Computed values

tetragonal Sc2IrGa8 in P4/mmm
functional: r2SCAN
CIE L*: 83
a* (CIELAB colour): 0.00
CIELAB b*: 1
chroma C*: 1

tetragonal CaNi4In6 in I-42m
functional: r2SCAN
density of electronic states at εF: 0.50 per eV per atom

tetragonal Ru2Ge3
functional: r2SCAN
DOS effective mass md* of the conduction band: 3.7 m_0
electron effective density of states (Nc) at 300 K: 1.8e+20 cm⁻³
energy difference between the first and second conduction bands: 0.00 eV
mh: 0.29 m_0
DOS effective mass m*_DOS (holes): 0.33 m_0
Nv at 300 K: 4.7e+18 cm⁻³

orthorhombic Ca2ZnO3 in Immm
functional: r2SCAN
bulk modulus B0: 132 GPa